{"compound": "AlMe2Cl adsorbed on amorphous HfO2 with 6.7 F per nm²", "system": "adsorbed without dissociation, 0.84/nm²", "method": "HSE06-D3//r²SCAN+rVV10", "remark": "not checked against measurements; one small patch, and a learned potential made the glass; the surface is metastable, as it has a lower form", "adsorption energy (against half a free [AlMe2Cl]2 molecule) [eV]": -1.45}
{"compound": "single NH3 molecule on a free-standing h-BN monolayer with a pore formed by removing one six-membered ring and passivating each of the 6 edge atoms with one H", "method": "r²SCAN+rVV10", "remark": "r2SCAN+rVV10 missed its lab check on the few such cases measured; the molecule can also react with the sheet", "adsorption energy (in its physisorption well, negative if bound) [eV]": -0.244}
{"compound": "AlCl3 adsorbed on GaN(0001), F-terminated at θ = 3/4 with respect to top Ga", "system": "adsorbed without dissociation, 0.95/nm²", "method": "ωB97M-V//r²SCAN+rVV10", "remark": "not checked against measurements; partly dissociated, with a bond stretched by over 18%; the slab has an unscreened polarization field; at best metastable, as a reacted form is lower in r2SCAN+rVV10; a bond of the surface opens", "adsorption energy (against half a free Al2Cl6 molecule) [eV]": -2.99}
{"compound": "atomic H on the Ru/Si-terminated CsCl-type RuSi(110) surface", "system": "most favorable site, 1.4 H atoms nm⁻²", "method": "rev-vdW-DF2", "remark": "this method missed its lab check on pure metals", "adsorption energy (H taken from gaseous ½ H2, negative if exothermic) [eV]": -0.24}
{"compound": "atomic N on the Si-terminated hexagonal MoSi2(10-11) surface", "system": "most favorable site, 1.4 N atoms nm⁻²", "method": "rev-vdW-DF2", "remark": "this method missed its lab check on pure metals", "adsorption energy (N taken from gaseous NH3 minus 3/2 H2, negative if exothermic) [eV]": 0.33}
{"compound": "AlMe2Cl adsorbed on bare Ge(111), with adatoms and rest atoms (2×2)", "system": "adsorbed without dissociation, 0.60/nm²", "method": "ωB97M-V//r²SCAN+rVV10", "remark": "the same calculation in r2SCAN+rVV10 missed its lab check", "adsorption energy (against half a free [AlMe2Cl]2 molecule) [eV]": -0.48}
{"compound": "one HF molecule on free-standing graphene with a divacancy", "method": "HSE06-D3(BJ) on r²SCAN+rVV10 geometries", "remark": "r2SCAN+rVV10 missed its lab check on the few such cases measured; the molecule can also react with the sheet", "adsorption energy (in its physisorption well, negative if bound) [eV]": -0.155}
{"compound": "atomic S on the Al/Ir-terminated IrAl(110) surface", "system": "2.0 S atoms/nm², most stable site", "method": "RPBE on rescaled rev-vdW-DF2 geometries", "remark": "the same calculation in rev-vdW-DF2 missed its lab check on pure metals", "adsorption energy (S taken from gaseous H2S minus H2, negative if exothermic) [eV]": -1.13}
{"compound": "(CH3)2AlCl adsorbed on unterminated Ru(0001)", "system": "adsorbed without dissociation, 0.99/nm²", "method": "vdW-DF2", "remark": "the same calculation in r2SCAN+rVV10 missed its lab check; at best metastable, as a reacted form is lower in r2SCAN+rVV10", "adsorption energy (against half a free [AlMe2Cl]2 molecule) [eV]": -0.48}
{"compound": "clean germanium-terminated silicon (001) surface, 2×1", "system": "reaction Sb2(g) → Sb2* (adsorption of a growth species), periodic surface cell, 2.36 nm²", "method": "rev-vdW-DF2//r²SCAN+rVV10", "remark": "not checked against measurements", "adsorption energy (negative if bound) [eV]": -3.07}
{"compound": "one O2 molecule on free-standing monolayer 1H-MoS2 with one S vacancy in the upper face", "method": "RPBE-D3(0) on r²SCAN+rVV10 geometries", "remark": "r2SCAN+rVV10 missed its lab check on the few such cases measured; the molecule can also react with the sheet", "adsorption energy (in its physisorption well on the upper side, negative if bound) [eV]": -0.137}
{"compound": "AlCl3 adsorbate on a hydroxylated TiO2(001) anatase surface with a terminal OH coverage of 4.7 per nm²", "system": "adsorbed without dissociation, 0.78/nm²", "method": "rev-vdW-DF2//r²SCAN+rVV10", "remark": "not checked against measurements; the real surface's reconstruction is left out", "adsorption energy (against half a free Al2Cl6 molecule) [eV]": -1.37}
{"compound": "AlCl3 adsorbed on H-terminated 4H-SiC(0001), with one H on each top Si atom", "system": "adsorbed without dissociation, 1.02/nm²", "method": "ωB97M-V//r²SCAN+rVV10", "remark": "not checked against measurements", "adsorption energy (against half a free Al2Cl6 molecule) [eV]": 0.18}
{"compound": "clean InN(10-10)", "system": "reaction GaCH3(g) → GaCH3* (adsorption of a growth species), 1.61 nm² cell", "method": "r²SCAN+rVV10", "remark": "not checked against measurements", "adsorption energy (negative if bound) [eV]": -3.03}
{"compound": "AlCl3/Cu2O(111), clean surface", "system": "adsorbed without dissociation, 0.81/nm²", "method": "RPBE-D3//r²SCAN+rVV10", "remark": "not checked against measurements; distant slab atoms move, so it may depend on the cell's size; the surface is metastable, as it has a lower form", "adsorption energy (against half a free Al2Cl6 molecule) [eV]": -2.47}
{"compound": "one Ar atom on free-standing graphene with a divacancy whose 4 rim atoms are replaced by O", "method": "HSE06-D3(BJ) on r²SCAN+rVV10 geometries", "remark": "r2SCAN+rVV10 missed its lab check on the few such cases measured", "adsorption energy (in its physisorption well, negative if bound) [eV]": -0.105}
{"compound": "one He atom on free-standing pristine monolayer 1T-HfS2", "method": "rev-vdW-DF2 on r²SCAN+rVV10 geometries", "remark": "r2SCAN+rVV10 missed its lab check on the few such cases measured", "adsorption energy (in its physisorption well, negative if bound) [eV]": -0.019}
{"compound": "AlCl3 adsorbed on α-cristobalite SiO2(101) with 4.9 Si-H per nm²", "system": "adsorbed without dissociation, 0.61/nm²", "method": "r²SCAN+rVV10", "remark": "not checked against measurements", "adsorption energy (against half a free Al2Cl6 molecule) [eV]": -0.25}
{"compound": "AlCl3 on AlN(0001), top Al atoms three-quarters OH-terminated and one-quarter H2O-terminated", "system": "adsorbed without dissociation, 1.00/nm²", "method": "ωB97M-V//r²SCAN+rVV10", "remark": "not checked against measurements; the slab has an unscreened polarization field; the surface is metastable, as it has a lower form; a bond of the surface opens", "adsorption energy (against half a free Al2Cl6 molecule) [eV]": -2.21}
{"compound": "H-covered 2×2 InP(001) surface", "system": "reaction GaCH3(g) → GaCH3* (adsorption of a growth species), every dimer bearing a single H, lateral cell area of 1.39 nm²", "method": "rev-vdW-DF2//r²SCAN+rVV10", "remark": "not checked against measurements", "adsorption energy (negative if bound) [eV]": -0.81}
{"compound": "atomic N on the Si-terminated NiSi2(111) surface", "system": "2.0 N atoms/nm², most stable site", "method": "BEEF-vdW on rescaled rev-vdW-DF2 geometries", "remark": "the same calculation in rev-vdW-DF2 missed its lab check on pure metals", "adsorption energy (N taken from gaseous NH3 minus 3/2 H2, negative if exothermic) [eV]": 1.48}
{"compound": "AlMe2Cl adsorbed on GaAs(110), with one OH on each top Ga and one H on each top As", "system": "adsorbed without dissociation, 0.74/nm²", "method": "rev-vdW-DF2//r²SCAN+rVV10", "remark": "not checked against measurements; the surface is metastable, as it has a lower form; at best metastable, as a reacted form is lower in r2SCAN+rVV10", "adsorption energy (against half a free [AlMe2Cl]2 molecule) [eV]": -1.11}
{"compound": "surface-bound atomic chlorine on platinum (111)", "system": "most favorable site, 2.1 Cl atoms nm⁻²", "method": "BEEF-vdW on rescaled rev-vdW-DF2 geometries", "remark": "the same calculation in rev-vdW-DF2 missed its lab check on pure metals", "adsorption energy (Cl taken from gaseous HCl minus ½ H2, negative if exothermic) [eV]": -0.35}
{"compound": "AlMe3 adsorbed on fluorinated bixbyite Y2O3(111), with 3.1 bridging F per nm²", "system": "adsorbed without dissociation, 0.52/nm²", "method": "RPBE-D3//r²SCAN+rVV10", "remark": "not checked against measurements", "adsorption energy (against half a free Al2Me6 molecule) [eV]": -1.62}